DFT results

Compound & Case & Method & Remark & Height gain of the SO$_{3}$ after 29.04 fs [angstrom] & Height gain of the SO$_{3}$ after 74.04 fs [angstrom] & Height gain of the SO$_{3}$ after 122.04 fs [angstrom] & Height gain of the SO$_{3}$ after 179.04 fs [angstrom] & Height gain of the SO$_{3}$ after 236.04 fs [angstrom] \\
\hline
monolayer of MoS2, then modified (S replaced by 2 O: 5.7 per nm²) & recoil ejection of SO3 from the surface, kick along the outward normal to the group SO3 as a whole with ligands that it shared with its neighbours, which has 1 S-O and 1 O-Mo bonds to the surface and whose S lies 0.71 Å below the highest atom, 1.40 nm² cell at 0 K, one trajectory after a recoil of 2.007 eV & r2SCAN molecular dynamics & may be off, as the trajectory didn't conserve energy well & 0.530 & 1.03 & 1.51 & 2.02 & 2.52 \\